Computed values

We ran r2SCAN ΔSCF on HSE06 geometries on a Si atom (bonded to 4 O at 1.61 to 1.62 Å; bonded to the added O; 3.4 Å into the amorphous SiO2 from the interface) at interstitial O (charge -1; spin moment 1 μB; 4.1 Å into the amorphous SiO2 from the interface) in a stack of SiO₂/Si(001) under 1.5% biaxial compressive strain (remark: atoms' shifts narrowly missed their lab check; one small model of the interface; the mean of any spin-split line; includes a wider rearrangement of the stack; atoms move off their sites; a lower structure may be missing; the frozen core made Si's shifts 12% too large in test molecules; includes this model's interface dipole; not converged with the cell's size) and found that its Si 2p binding energy minus its mean over interior atoms of the silicon without the defect is 3.53 eV.